With PBE+D3(BJ), we obtain for Sb on the Se site in S3SeTaW (P3m1) (1 in 4) a cell length a of 3.261 Å, a c of 12.22 Å, an average distance from the dopant site to its 3 nearest neighbors of 2.799 Å and a lattice volume change on a per-atom basis of 0.521 %.

With PBEsol, we obtain for a neutral interstitial B atom in tungsten digermanide (WGe2) (I4/mmm) (27-atom cell, W-rich) an E_f of 3.50 eV.

Calculations on ordered Hf0.75Zr0.25C (Pm-3m) with r2SCAN+rVV10 (remark: doubtful: it includes the strain energy of another functional's geometry) yield a mixing energy relative to HfC and ZrC in the Fm-3m structure of 4.536 meV per atom.

Calculations on a neutral vacancy on the O sublattice (2-fold site) in vanadium(IV) oxide (VO2) (Pnma) (24-atom cell) with PBEsol (remark: doubtful: the moment doesn't fit the electron count, so bands are partly filled on this k-mesh) yield a calculated E_LUMO − E_HOMO of 0.000 eV.